Compound	System	Functional	Remark	Result
clean Ag(111)	ordered monolayer of the sulfonic acid C8H18O3S (R-SO3H → RSO3* + ½ H2, R = octyl), 3.97 molecules per nm², 2 per cell	rev-vdW-DF2	-	number of gauche dihedrals in the tail chains 0 per cell; mean molecule–substrate bond count 3 per molecule; avg. bond length, adsorbate O to substrate Ag 2.33 angstrom
adsorbate-free RuAl(110)	ordered monolayer of the alcohol C8H18O (R-OH → RO* + ½ H2, R = octyl), 5.32 molecules per nm², 2 per cell	rev-vdW-DF2	r2SCAN+rVV10's magnetism here may be an artefact	number of gauche dihedrals in the tail chains 0 per cell; mean molecule–substrate bond count 3 per molecule; avg. bond length, adsorbate O to substrate Al 1.98 angstrom; avg. bond length, adsorbate O to substrate Ru 2.48 angstrom
clean Ir(111)	ordered monolayer of the phosphonic acid C10H6F17O3P (R-PO(OH)2 → RPO3H* + ½ H2, R = 1H,1H,2H,2H-perfluorodecyl), 2.62 molecules per nm², 1 per cell	rev-vdW-DF2	-	number of gauche dihedrals in the tail chains 1 per cell; mean molecule–substrate bond count 2 per molecule; avg. bond length, adsorbate O to substrate Ir 2.13 angstrom
bare MgO(100)	ordered monolayer of the phosphonic acid C4H11O3P (R-PO(OH)2 → RPO3H* + H*, R = butyl, H* on a surface anion), 3.25 molecules per nm², 2 per cell	rev-vdW-DF2	-	number of gauche dihedrals in the tail chains 0 per cell; mean molecule–substrate bond count 2 per molecule; avg. bond length, adsorbate O to substrate Mg 2.05 angstrom
bare monoclinic HfO2(001)	ordered monolayer of the phosphonic acid C6H6F9O3P (R-PO(OH)2 → RPO3H* + H*, R = 1H,1H,2H,2H-perfluorohexyl, H* on a surface anion), 2.53 molecules per nm², 2 per cell	rev-vdW-DF2	protons moved, so the layer isn't quite the equation's product; includes a rearrangement of the surface	number of gauche dihedrals in the tail chains 0 per cell; mean molecule–substrate bond count 4 per molecule; avg. bond length, adsorbate O to substrate Hf 2.26 angstrom
clean Cu(100)	ordered monolayer of the phosphonic acid C6H6F9O3P (R-PO(OH)2 → RPO3H* + ½ H2, R = 1H,1H,2H,2H-perfluorohexyl), 2.63 molecules per nm², 1 per cell	rev-vdW-DF2	-	number of gauche dihedrals in the tail chains 0 per cell; mean molecule–substrate bond count 4 per molecule; avg. bond length, adsorbate O to substrate Cu 2.15 angstrom
bare w-ZnO(10-10)	ordered monolayer of the alcohol C12H26O (R-OH → RO* + H*, R = dodecyl, H* on a surface anion), 3.98 molecules per nm², 2 per cell	rev-vdW-DF2	protons moved, so the layer isn't quite the equation's product	number of gauche dihedrals in the tail chains 0 per cell; mean molecule–substrate bond count 1 per molecule; avg. bond length, adsorbate O to substrate Zn 1.98 angstrom
clean Nb(110)	ordered monolayer of the phosphonic acid C4H11O3P (R-PO(OH)2 → RPO3H* + ½ H2, R = butyl), 3.72 molecules per nm², 2 per cell	rev-vdW-DF2	-	number of gauche dihedrals in the tail chains 0 per cell; mean molecule–substrate bond count 3 per molecule; avg. bond length, adsorbate O to substrate Nb 2.26 angstrom